DFT results

Compound & Symmetry & Case & Theory & Remark & Formation energy E$_{f}$ [eV] \\
\hline
monoclinic ordered AlP$_{0.875}$As$_{0.125}$ & Pm & neutral $\mathrm{As_{i}}$ center, 32-atom supercell, referenced to the pure elements & hybrid DFT (HSE06) & doubtful: it includes the strain energy of another functional's geometry & 4.4 \\
Bi2Sb4S2Te7 & P3m1 & neutral Sb-on-S antisite (6-fold site), 45-atom cell, from the pure elements & HSE06+D3(BJ) & doubtful: it includes the strain energy of another functional's geometry & 1.8 \\
orthorhombic In$_{3}$AlP$_{2}$Sb$_{2}$ & Amm2 & neutral $\mathrm{Al_{In}}$ center (site 2 of 2), 32-atom supercell, referenced to the pure elements & rev-vdW-DF2 & doubtful: it includes the strain energy of another functional's geometry & -0.6 \\
monoclinic Hf$_{4}$SSe$_{3}$Te$_{4}$ & Pm & neutral $\mathrm{S_{Te}}$ center (site 4 of 4), 24-atom supercell, referenced to the pure elements & rVV10 & - & -1.3 \\
monoclinic Pb$_{4}$Sn$_{3}$S$_{4}$Se$_{3}$ & Cm & neutral $\mathrm{Va_{S}}$ center (site 4 of 4), 42-atom supercell, referenced to the pure elements & DFT (LDA) & doubtful: it includes the strain energy of another functional's geometry & 2.6 \\
Hf2TaS5Te & P3m1 & neutral Hf interstitial, 36-atom cell, from the pure elements & DFT (r2SCAN) & doubtful: it includes the strain energy of another functional's geometry & -1.5 \\
orthorhombic HfGeSi$_{2}$O$_{8}$ & Immm & neutral $\mathrm{Si_{Hf}}$ center, 48-atom supercell, referenced to the pure elements & DFT (r2SCAN) & doubtful & 1.9 \\
tetragonal Sc$_{2}$VRh$_{5}$B$_{2}$ & P4/mbm & neutral $\mathrm{Rh_{V}}$ center, 40-atom supercell, referenced to the pure elements & DFT (r2SCAN) & - & 1.2 \\
tetragonal Mg$_{2}$Au$_{9}$Zn & P4/mmm & neutral $\mathrm{Va_{Mg}}$ center, 24-atom supercell, referenced to the pure elements & PET-MAD-S 1.6 (machine-learned potential) & - & 1.8 \\
orthorhombic Au$_{13}$Cu$_{3}$ & Amm2 & neutral $\mathrm{Cu_{Au}}$ center (site 1 of 7), Au-rich limit, 32-atom supercell & DFT-PBEsol & - & -0.1 \\
trigonal Ti$_{2}$C (dititanium carbide) & P$\bar{3}$m1 & neutral $\mathrm{Ti_{i}}$ center, Ti-rich limit, 27-atom supercell & DFT (r2SCAN) & - & 3.9 \\
tetragonal Y$_{2}$Au$_{2}$In & P4/mbm & neutral $\mathrm{Va_{Au}}$ center, 30-atom supercell, referenced to the pure elements & GAM & doubtful: it includes the strain energy of another functional's geometry & 1.4 \\
triclinic Ga$_{6}$Al$_{2}$N$_{3}$As$_{5}$ & P1 & neutral $\mathrm{As_{i}}$ center, 32-atom supercell, referenced to the pure elements & mBEEF & doubtful: it includes the strain energy of another functional's geometry & 2.3 \\
Cs2MgCdP2 & P-4m2 & neutral P vacancy, 24-atom cell, from the pure elements & DFT (LDA) & doubtful: it includes the strain energy of another functional's geometry & 2.6 \\
tetragonal CrAu$_{3}$ & I4/mmm & neutral $\mathrm{Va_{Au}}$ center (site 2 of 2), Au-rich limit, 32-atom supercell & DFT-PBEsol & doubtful & 1.1 \\
tetragonal Pd$_{5}$SnSe & P4/mmm & neutral $\mathrm{Se_{Pd}}$ center (12-fold site), 28-atom supercell, referenced to the pure elements & PET-OMat-S (machine-learned potential) & - & 1.4 \\
rhombohedral Co$_{3}$AuSb$_{12}$ & R$\bar{3}$ & neutral $\mathrm{Va_{Sb}}$ center (next to 2 Co), 32-atom supercell, referenced to the pure elements & MACE-MPA-0 (machine-learned potential) & - & 2.2 \\
hexagonal PdCoGe & P$\bar{6}$2m & neutral $\mathrm{Va_{Ge}}$ center (next to 3 Co, 2 Ge and 6 Pd), 27-atom supercell, referenced to the pure elements & MACE-MPA-0 (machine-learned potential) & not the ground state & 0.9 \\
Ti3Cu & P4/mmm & neutral Cu-on-Ti antisite (next to 4 Cu and 8 Ti), 32-atom cell, Cu-rich & PET-OMAD-S (machine-learned potential) & - & 0.1 \\
trigonal Si$_{3}$CGe$_{2}$ & P3m1 & neutral $\mathrm{Va_{Ge}}$ center (site 1 of 2), 24-atom supercell, referenced to the pure elements & DFT-PBEsol & doubtful & 1.7 \\
Zr4MoIn3 & P4/mmm & neutral Zr-on-Mo antisite, 32-atom cell, from the pure elements & DFT (r2SCAN) & - & 0.7 \\
monoclinic TaW$_{3}$SSe$_{7}$ & Cm & neutral $\mathrm{Va_{W}}$ center (next to 2 S and 4 Se), 24-atom supercell, referenced to the pure elements & optB88-vdW & doubtful: it includes the strain energy of another functional's geometry & 4.4 \\
rhombohedral Al2 Bi1 Fe1 O6 & R3 & neutral O vacancy (VO) (3-fold site), 40-atom supercell, elemental reference states & DFT-PBEsol & not the ground state; doubtful: a label or description may not fit the structure that was computed & 3.2 \\
In3Al2NP4 & Cm & neutral H interstitial, 30-atom cell, from the pure elements & DFT-PBEsol & - & 0.2 \\